| Crystal | Symmetry | System | Method | Remark | Result |
|---|---|---|---|---|---|
| wurtzite AlN alloyed with Lu at 8.33% of the cation sites | - | (0001) film, biaxial strain ε = +2%, one quasi-random cation arrangement in an Al44Lu4N48 cell | r2SCAN+rVV10 | - | calculated density 3.997 g cm⁻³; effective polar optical phonon frequency in the plane normal to c 620 cm-1; effective polar phonon frequency parallel to c 553 cm-1 |
| V_O defect in amorphous In-Ga-Zn oxide, In/Ga/Zn = 1/1/2 | - | - | HISS | a learned potential made the glass; not checked against measurements | inter-sample standard deviation of the long-range activation barrier for migration from the deepest site, charge state +2 0.25 eV |
| GaEt3 adsorbed on bare W(110) | - | undissociated, 0.88 molecules/nm² | vdW-DF2 | the same calculation in r2SCAN+rVV10 missed its lab check; at best metastable, as a reacted form is lower in r2SCAN+rVV10 | adsorption energy E_ads (negative = exothermic) -0.96 eV |
| gas-phase reaction Ni(EtCp)2 → Ni(cyclo[C(CH2)CHCHCHCH])(EtCp) + CH3 | - | - | a collision-limit estimate on ωB97M-V//PBE0-D3(BJ) with Lindemann falloff | not checked against measurements | common logarithm of an upper bound to k in s⁻¹ at 300 °C, N2 bath gas at 100 Pa -9.3 |
| GaSe-like AlTe monolayer supported by a monolayer of polar α-phase In2Se3 | - | 1×1 on 1×1 cells, the polar layer strained to fit, the polar layer's dipole towards GaSe-type AlTe, which lies on its fourfold side | rev-vdW-DF2 | not checked against measurements | valence band offset (GaSe-type AlTe's edge minus the polar layer's) -0.212 eV; valence band edge of GaSe-type AlTe relative to the vacuum below the polar layer -6.729 eV |
| pair of neutral N and Sb atoms in vacuum | - | lowest state found, impact parameter b = 0, vs. Ecm | scalar-relativistic ωB97M-V | not checked against measurements | distance of closest approach at 1000 eV 0.4526 angstrom; distance of closest approach at 3000 eV 0.289 angstrom |
| MoNF4* → MoNF3* + F* on the Mo/N-terminated β-Mo2N(001) surface | - | - | harmonic transition-state theory on optB88-vdW//rev-vdW-DF2 | the same calculation in rev-vdW-DF2 missed its lab check on barriers; the barrier may be too low, as DFT didn't follow the whole path | log10 of the forward rate coefficient in s⁻¹ at 200 °C 9.9; log10 of the forward rate coefficient in s⁻¹ at 300 °C 10.4; log10 of the forward rate coefficient in s⁻¹ at 400 °C 10.8; log₁₀(k_−1/s⁻¹), reverse step, per site with θ = 1 for each reacting adsorbate, T = 300 °C 5.4 |
| hydroxylated monoclinic ZrO2(-111), with 4.5 bridging OH per nm² | - | reaction [C2H3O2]* + MoCl5 → Cl* + [C2H3O2]MoCl4* at a full inhibitor layer of acetic acid (bound by AcOH + OH* → C2H3O2* + H2O; 4.5 per nm²), 1.33 nm² cell, gas at 10 Pa | transition-state theory on rev-vdW-DF2//r2SCAN+rVV10 | not checked against measurements; an unconfirmed saddle; other bonds change too; with estimated vibrations | log10 of the rate constant from the adsorbed state in s⁻¹ at 400 °C 4.8 |
| α-Al2O3 | R-3c | Ta on Al's site, with the pure elements as reservoirs | HSE06 hybrid DFT | a hybrid suits this metal reservoir poorly; not checked against measurements | defect formation energy at the valence band maximum (q = -2) 19.87 eV |
| bare Si0.5Ge0.5(100), with buckled dimers (p(2×2)) versus amorphous SiO2 with 4.1 OH per nm² | - | initial uptake of SiH4 with no inhibitor, precursor at 10 Pa | transition-state theory on r2SCAN+rVV10 (no better than guessing on published processes) | this method missed its lab check on sticking probabilities; first steps on ideal surfaces, not a film's selectivity; one patch of a glass that a learned potential made; the slab has a lower form; this approach missed its lab check on selectivity | log10 of the uptake rate on bare SiGe over that on SiO2 (400 °C) 8.8; log10 of the uptake rate on bare SiGe over that on SiO2 (500 °C) 7.3 |
| Sc2RuIn | P4/mmm, tetragonal | r2SCAN-optimized geometry | r2SCAN+SOC + Boltzmann transport with a constant mean free path | the same calculation in r2SCAN missed its lab check | weak-field ordinary Hall coefficient at 295 K with the magnetic field along the a axis 2.86 ×10⁻¹⁰ m³/C; 295 K low-field ordinary Hall coefficient (B along c, electrons negative, holes positive) 9.46 ×10⁻¹⁰ m³/C; orientationally averaged weak-field ordinary Hall coefficient at 295 K 5.06 ×10⁻¹⁰ m³/C |
| hydroxylated α-cristobalite SiO2(101) (single silanols, 4.9 OH/nm²) | - | Hf atom (in C8H12HfNO2; bonded to N, 2 O and 5 C, and to O of the surface) of the adsorbed product of the step O-Hf(C5H5)(NMe2)2* + HCOOH → O-Hf(C5H5)(NMe2)(O2CH)* + HNMe2 (earlier: HfCp(NMe2)3 binds at O-H and loses NMe2 as HNMe2), at a coverage of 0.61/nm² | r2SCAN+rVV10 | the product may have lower forms | height z (z = 0 at the top heavy atom of the adsorbate-free surface) 1.7 angstrom |